First-principles data

Within r²SCAN, trigonal YGaI (P-3m1) (r2SCAN structure) (remark: without dispersion, so weakly bound layers or chains may lie too far apart) is found to have a Sharvin conductance per unit area through the (0001) plane of 0.0294 ×10¹⁵ S/m², a Sharvin conductance per unit area through the (10-10) plane of 0.0803 ×10¹⁵ S/m², a Sharvin conductance per unit area through the (11-20) plane of 0.0800 ×10¹⁵ S/m² and a Sharvin conductance per unit area through the (10-11) plane of 0.0786 ×10¹⁵ S/m².
hexagonal BaMo3Se3 (P6_3/m) (r2SCAN structure) was studied in r²SCAN, where its Sharvin conductance per unit area through the (0001) plane equals 0.345 ×10¹⁵ S/m², its Sharvin conductance per unit area through the (10-10) plane equals 0.0563 ×10¹⁵ S/m², its Sharvin conductance per unit area through the (11-20) plane equals 0.0558 ×10¹⁵ S/m² and its Sharvin conductance per unit area through the (10-11) plane equals 0.310 ×10¹⁵ S/m².
trigonal NiCuSb2 (P-3m1) (r2SCAN structure) was studied in HSE06, where its Sharvin conductance per unit area through the (0001) plane equals 0.531 ×10¹⁵ S/m², its Sharvin conductance per unit area through the (10-10) plane equals 0.680 ×10¹⁵ S/m², its Sharvin conductance per unit area through the (11-20) plane equals 0.690 ×10¹⁵ S/m² and its Sharvin conductance per unit area through the (10-11) plane equals 0.624 ×10¹⁵ S/m².
perovskite LaPdO3 (r2SCAN structure, axes c < a < b) was studied in HSE06, where its Sharvin conductance per unit area through the (111) plane equals 0.398 ×10¹⁵ S/m².
orthorhombic Y3Rh3Ga8 (Immm) (r2SCAN structure, axes a < b < c) was studied in r2SCAN with spin–orbit coupling, where its Sharvin conductance per unit area through the (001) plane equals 0.259 ×10¹⁵ S/m², its Sharvin conductance per unit area through the (100) plane equals 0.373 ×10¹⁵ S/m², its Sharvin conductance per unit area through the (010) plane equals 0.407 ×10¹⁵ S/m², its Sharvin conductance per unit area through the (110) plane equals 0.380 ×10¹⁵ S/m², its Sharvin conductance per unit area through the (101) plane equals 0.370 ×10¹⁵ S/m² and its Sharvin conductance per unit area through the (011) plane equals 0.368 ×10¹⁵ S/m².
Within r²SCAN, hexagonal SrGaSn (P6_3/mmc) (r2SCAN structure) is found to have a Sharvin conductance per unit area through the (0001) plane of 0.139 ×10¹⁵ S/m², a Sharvin conductance per unit area through the (10-10) plane of 0.0878 ×10¹⁵ S/m², a Sharvin conductance per unit area through the (11-20) plane of 0.0875 ×10¹⁵ S/m² and a Sharvin conductance per unit area through the (10-11) plane of 0.0922 ×10¹⁵ S/m².
L12 Al3Lu (r2SCAN structure) was studied in r2SCAN with spin–orbit coupling, where its Sharvin conductance per unit area through the (001) plane equals 0.572 ×10¹⁵ S/m², its Sharvin conductance per unit area through the (110) plane equals 0.566 ×10¹⁵ S/m² and its Sharvin conductance per unit area through the (111) plane equals 0.541 ×10¹⁵ S/m².
LaRu4P12 (Im-3) (r2SCAN structure) was studied in HSE06, where its Sharvin conductance per unit area through the (001) plane equals 0.130 ×10¹⁵ S/m², its Sharvin conductance per unit area through the (110) plane equals 0.145 ×10¹⁵ S/m² and its Sharvin conductance per unit area through the (111) plane equals 0.155 ×10¹⁵ S/m².
rhombohedral InP3 (R-3m) (r2SCAN structure) was studied in r²SCAN, where its Sharvin conductance per unit area through the (0001) plane equals 0.0847 ×10¹⁵ S/m², its Sharvin conductance per unit area through the (10-10) plane equals 0.0827 ×10¹⁵ S/m², its Sharvin conductance per unit area through the (11-20) plane equals 0.0824 ×10¹⁵ S/m² and its Sharvin conductance per unit area through the (10-11) plane equals 0.0818 ×10¹⁵ S/m².
tetragonal Ta5As4 (I4/m) (r2SCAN structure) was studied in HSE06, where its Sharvin conductance per unit area through the (001) plane equals 0.319 ×10¹⁵ S/m², its Sharvin conductance per unit area through the (100) plane equals 0.190 ×10¹⁵ S/m², its Sharvin conductance per unit area through the (110) plane equals 0.188 ×10¹⁵ S/m², its Sharvin conductance per unit area through the (101) plane equals 0.307 ×10¹⁵ S/m² and its Sharvin conductance per unit area through the (111) plane equals 0.297 ×10¹⁵ S/m².
Within GGA-PBEsol, B2 ScCd (r2SCAN structure) is found to have a Sharvin conductance per unit area through the (001) plane of 0.593 ×10¹⁵ S/m², a Sharvin conductance per unit area through the (110) plane of 0.671 ×10¹⁵ S/m² and a Sharvin conductance per unit area through the (111) plane of 0.688 ×10¹⁵ S/m².
Within HSE06, orthorhombic Sr2Pd3P3 (Immm) (r2SCAN structure, axes a < b < c) is found to have a Sharvin conductance per unit area through the (001) plane of 0.126 ×10¹⁵ S/m², a Sharvin conductance per unit area through the (100) plane of 0.298 ×10¹⁵ S/m², a Sharvin conductance per unit area through the (010) plane of 0.285 ×10¹⁵ S/m², a Sharvin conductance per unit area through the (110) plane of 0.317 ×10¹⁵ S/m², a Sharvin conductance per unit area through the (101) plane of 0.297 ×10¹⁵ S/m² and a Sharvin conductance per unit area through the (011) plane of 0.284 ×10¹⁵ S/m².